Pt2CoFe (space group I4/mmm, no. 139), (100) slab, 7.5 Å film by DFT (PBEsol) -> work function φ 5.1 eV
Au2ThSi2 (space group I4/mmm, no. 139), (100) slab, 8.6 Å film by r2SCAN+SOC -> work function φ 4.4 eV
IrLaMgGe2 (space group I-4m2, no. 119), (100) slab, 6.2 Å film by DFT (r2SCAN) -> work function φ 3.6 eV
Mg3MnO4 (space group I4/mmm), (100) surface, 6.4 Å film by DFT (PBEsol) (remark: not the ground state) -> work function φ 2.2 eV
Cu2AgNi (space group I4/mmm, no. 139), (100) slab, 7.5 Å film by WC -> work function φ 4.5 eV
PdMoTiZr (space group F-43m, no. 216), (110) slab, 9.1 Å film by DFT (r2SCAN) -> work function φ 4.3 eV
AlPt2Ti (space group P4/mmm, no. 123), (110) slab, 4.0 Å film by HISS+SOC -> work function φ 4.6 eV
Zn2Au2MgSr (space group P-3m1, no. 164), (11-20) slab, 4.5 Å film by rMS-RPBEl -> work function φ 3.6 eV
CuPt2Co (space group R3m, no. 160), (11-20) slab, 8.0 Å film by hybrid DFT (HSE06) -> work function φ 4.7 eV
molybdenum diphosphide (space group Cmc21, no. 36), (100) slab, 4.7 Å film by r2SCAN+rVV10 -> work function φ 4.4 eV
Rh5Nb, (100) slab, about 8 Å thick, with Mo for the outermost Nb by DFT (r2SCAN) -> work function φ 4.9 eV
Ag3Cu7 (space group P4/mmm), (110) surface, 4.0 Å film by DFT (PBEsol) -> work function φ 4.6 eV
SnAgAu4, (010) slab, about 13 Å thick (on the ordered crystal's own axes), with Co for the outermost Au by DFT (r2SCAN) (remark: doubtful) -> work function φ 4.7 eV
CaRuCuSi2, (100) film, about 8 Å thick, with Sr for the outermost Ca by DFT-LDA -> work function φ 3.8 eV
GdPt2Ge2 (space group P4/nmm), (100) surface, 8.5 Å film by DFT (PBEsol) -> work function φ 4.3 eV
Fe3Co (space group P4/nmm), (100) surface, 4.2 Å film by hybrid DFT (HSE06) -> work function φ 3.6 eV
Al2CuNi3 (space group P4/mmm, no. 123), (101) slab, 8.2 Å film by r2SCAN+rVV10 -> work function φ 4.3 eV
Cd2SrGe2 (space group I4/mmm, no. 139), (100) slab, 6.7 Å film by DFT (r2SCAN) -> work function φ 4.0 eV
Al3Zn4 (space group P63/m, no. 176), (0001) slab, 6.9 Å film by HLE17 -> work function φ 4.7 eV
Sc5Si2Te2, (001) slab, about 11 Å thick (on the ordered crystal's own axes) by HISS -> work function φ 2.8 eV
In5Sn6 (space group C2/m), (110) surface, 5.4 Å film by hybrid DFT (HSE06) -> work function φ 4.2 eV
Sn4Pd2La3 (space group C2/m, no. 12), (010) slab, 9.4 Å film by vdW-DF-cx -> work function φ 3.3 eV
TiTaMo4 (space group Cmmm), (010) surface, 4.8 Å film by DFT (PBEsol) -> work function φ 3.9 eV
Sn4CuNiCa2 (space group Amm2, no. 38), (010) slab, 10.9 Å film by r2SCAN+rVV10 -> work function φ 3.9 eV